DFT results

At the transition-state theory on r²SCAN+rVV10 (no better than guessing on published processes) level, the initial uptake of Mo(CO)6 with no inhibitor on bare Mo(110) versus aminated monoclinic HfO2(001), with 3.8 bridging NH2 and 3.8 bridging OH per nm² (precursor at 10 Pa) (remark: this method missed its lab check on sticking probabilities; first steps on ideal surfaces, not a film's selectivity; the limits are for a further step that takes 1 s or no time; the slab has a lower form; this approach missed its lab check on selectivity; uptake on Mo(110) may be too high) shows a lower limit of log10 of the uptake rate on Mo(110) over that on nitrided HfO2 (150 °C) of 5.1, a lower limit of log10 of the uptake rate on Mo(110) over that on nitrided HfO2 (250 °C) of 5.2, a lower limit of log10 of the uptake rate on Mo(110) over that on nitrided HfO2 (350 °C) of 5.2, a upper limit of log10 of the uptake rate on Mo(110) over that on nitrided HfO2 (150 °C) of 12.9, a upper limit of log10 of the uptake rate on Mo(110) over that on nitrided HfO2 (250 °C) of 11.2 and a upper limit of log10 of the uptake rate on Mo(110) over that on nitrided HfO2 (350 °C) of 10.0.